| Compound | Case | Method | Remark | Result |
|---|---|---|---|---|
| a-InGaZnO₄ (low density, 4.75 g/cc) | Zn atom (with a share of the trapped electrons; neighbours O at 1.87 and 1.95 Å; nearest metal Ga at 2.51 Å; 1.34 Å from the defect) at an O vacancy (charge 0; the missing O was bonded to 2 Ga and 1 Zn; nearest metals Zn at 1.3 Å, Ga at 1.6 Å, Ga at 1.7 Å, Ga at 3.5 Å and In at 3.8 Å) | HSE06 ΔSCF on r²SCAN geometries | not checked against measurements; a learned potential made the glass | EB(Zn 2p) − ⟨EB(Zn 2p, defect-free film)⟩ 0.47 eV |
| the gas-phase reaction Si(OCH3)3(CH2CH2CH3) + HOSiH2OSiH2OH → Si(OCH3)2(CH2CH2CH3)(OSiH2OSiH2OH) + CH3OH | second reactant: a molecular model of a pair of neighbouring silanols; surface modeled: silica | ωB97X-D3(BJ) | - | reacting Si-O bond length in reactant 1 1.64 Å; Mayer bond order in reactant 1 of the Si–O bond involved in the reaction 1.21; Hirshfeld charge of Si in the first reactant 0.51 e; H–O bond length (reacting bond, second reactant) 0.97 Å; Mayer bond order of the reacting H-O bond in the second reactant 0.93 |
| methylated amorphous SiO2 (a model of SiOCH), with 2.8 Si-CH3 and 1.4 OH per nm² | reaction O-H* + Ta(NtBu)(NMe2)3 → O-Ta(NtBu)(NMe2)2* + HNMe2 (Ta(NtBu)(NMe2)3 = (tert-butylimido)tris(dimethylamido)tantalum) at a full inhibitor layer of (dimethylamino)trimethylsilane (bound by SiMe3(NMe2) + H* → SiC3H9* + C2H7N; 0.7 per nm²), 1.45 nm² cell | r²SCAN+rVV10 | one patch of a glass that a learned potential made; the slab may have a lower form | q_Bader of the reacting O atom at the transition state -1.55 e; q_Bader of the reacting H atom at the transition state 0.57 e; q_Bader of the reacting Ta atom at the transition state 2.50 e; q_Bader of the reacting N atom at the transition state -1.24 e |
| fluorine-passivated α-Al₂O₃(0001) with 15.3 fluorine atoms per nm² | ligand transfer F* + Ga(CH3)3 → CH3* + GaF(CH3)2, which hands CH3 to a top Al atom (originally bonded to 3 O and 3 F), 1.37 nm² cell | r²SCAN+rVV10 | - | ΔZPE of activation from the adsorbed state -0.01 eV; change in zero-point energy from the separated reactants to the transition state 0.00 eV; zero-point energy change upon adsorption prior to reaction 0.01 eV |
| an O vacancy in amorphous In-Ga-Zn oxide (In:Ga:Zn = 3:1:2) | 168-atom sample no. 1 | HSE06 | a learned potential made the glass; not checked against measurements; corrected for the glass's own relaxation | Em (long-range, from the deepest site), q = +2 1.34 eV |
| single Ru adatom at a B step (with a triangular microfacet) of Ru(0001), with Ge in every third edge site | - | RPBE | the same calculation in r2SCAN+rVV10 missed its lab check on barriers; the adatom is metastable, as it's lower once it enters or rearranges the surface; functionals disagree on its spin; the added element's arrangement is assumed | energy barrier for adatom hops across the upper terrace 0.785 eV; step-edge diffusion barrier (hopping along the step's foot) 0.648 eV; step-descent barrier by hopping, from the upper step edge 0.546 eV; Ehrlich–Schwoebel barrier for hopping (step-descent saddle energy minus terrace saddle energy) 0.187 eV; Ea for step descent by exchange (initial state at the upper step edge) 0.092 eV; ΔEES for the exchange mechanism, ETS(descent) − ETS(terrace) -0.267 eV |
| amorphous Ga2O3 | Ga atom (neighbours O at 1.80, 1.84 and 1.90 Å; nearest metal Ga at 2.61 Å; 3.78 Å from the defect) at an O vacancy holding one H (charge 0; as H on metal; the missing O was bonded to 3 Ga; nearest metals Ga at 1.7 Å, Ga at 1.8 Å, Ga at 2.4 Å, Ga at 3.0 Å and Ga at 3.2 Å) | HSE06 on r²SCAN geometries | a learned potential made the glass; this form is never the stable one in HSE06 | Ns↑ − Ns↓ in the atom's PAW sphere 0.063 electrons; p spin population ρp inside the atom's PAW sphere 0.088 electrons; d component of the site-projected spin magnetisation (PAW sphere) 0.020 electrons |
| fluorite-type CoSi₂ | Co on the Si site (Co_{Si}) | r2SCAN | not checked against measurements | isotropic elastic dipole (positive for lattice expansion) 0.4 eV |